O3-type sodium thiochromite [R-3m, No. 166], neutral vacant Na site (Va_Na), 28-atom cell by GGA-PBEsol => net spin moment of the cell 20 μB, largest spin moment on one atom 2.628 μB
aluminium arsenide, slab cut parallel to the (110) plane, about 12 Å thick, with Sb for the outermost As by r²SCAN => electron affinity 4.2 eV
monoclinic ordered Zr0.5Ti0.5Se2 [P2/m, No. 10], 2D sheet, 2 layers by PET-MAD-S 1.6 (machine-learned potential) (remark: doubtful: it includes the strain energy of another functional's geometry) => cleavage energy 0.0 J/m2
trigonal SnSSe [P3m1, No. 156], 2D sheet, 3 layers by revPBE+D3(BJ) => cleavage energy 0.6 J/m2
orthorhombic ordered NbAs0.5P0.5 [Imm2, No. 44], As-site Si (Si_As), 1 in 9 by r²SCAN (remark: doubtful) => substitution energy 1.0 eV
α-elemental tin, (111) surface plane, 11.3 Å film, hydrogen-capped by GGA-PBEsol => distance between the film's outermost nuclei other than H 8.359 Å, shortest distance between two atoms other than H 2.815 Å
trigonal BiVC2 [P3m1, No. 156], 2D sheet, 2 layers by PBE+D3(BJ) => mean distance to the nearest neighbour 2.102 Å, height between the outermost atoms 20.46 Å, mean spacing of the layers 11.84 Å
orthorhombic ordered W0.25Mo0.75C [Imm2, No. 44], W-site Ti (Ti_W), 1 in 4 by GGA-PBEsol => lattice constant a 2.895 Å, lattice constant b 11.23 Å, lattice constant c 5.014 Å, mean distance from the doped site to its 6 nearest neighbours 2.204 Å, change in volume per atom -0.013 %
θ-TaN [P-6m2], (11-20) surface, 13.2 Å film by GGA-PBEsol => surface energy 3.5 J/m2
CsCl-type CoFe by PET-OMat-S (machine-learned potential) => energy of formation -0.1 eV/atom
HfGe2TiO8 [I-4] by GGA-PBEsol => elastic constant C44 53.83 GPa
InGaAlP3 [P3m1], (11-20) surface, 4.0 Å film by GGA-PBEsol => electron affinity 3.8 eV